With PBEsol on HSE06 geometries, we obtain for Ca on Ga's site next to Si on Ga's site in β-Ga2O3 in C2/m (charge +1, spin 1/2, on the Ga site with 4 O at a mean 1.84 Å and the Ga site with 6 O at a mean 2.00 Å, about C1 symmetry, nucleus: Si with 4 O at 1.62 to 1.66 Å, part of the defect, 4.82 Å from the atom with the most spin) (remark: the isotropic part lacks core polarization) a ²⁹Si isotropic hf coupling (Axx + Ayy + Azz)/3 of 0.01 MHz and a ²⁹Si anisotropic hyperfine parameter b (with A∥ = a + 2b) of -0.09 MHz.